We ran PET-OMAD-S (machine-learned potential) on AlCuV (P4/nmm) (remark: without LO-TO splitting) and found that its highest Γ-point phonon frequency is 322 cm⁻¹.
We ran DFT-HSE06 on N₂ScSn (P4/mmm) and found that its D(E) averaged from about 0.2 eV below to about 0.2 eV above EF is 0.222 states/eV per atom and its avg. Fermi velocity vF is 9.410 10⁵ m/s.
We ran DFT-PBEsol on Co2Ni2Cu3 (Imm2) (-1.5% uniaxial strain along [001]) and found that its net spin moment is 0.6 μ_B/atom.
We ran DFT-PBEsol on keatite (O₂Si) (+1.5% uniaxial strain along [001]) (remark: doubtful) and found that its harmonic mean of the directional hole effective masses is 2.888 m0.